Computed values

When MoP(0001) (P-6m2)/AlN(11-20) (P6_3mc), fit 2 is calculated with r²SCAN+rVV10 (remark: this method failed a lab check: work of separation), the work of separation is 2.94 J/m².

When Cd3Te2Se [Cc] is calculated with HSE06 with spin-orbit coupling where it matters, averaged at 300 K, over all directions, the mean hole mass in HSE06 is 0.56 mₑ.